DFT results

crystal & space group & system & method & substitution energy [eV] \\
\hline
SnNiZr & #119 & Al at the Sn position ($\mathrm{Al_{Sn}}$), doped at 1 in 8, biaxially strained by -1% in the (001) plane & LDA & 1.00 \\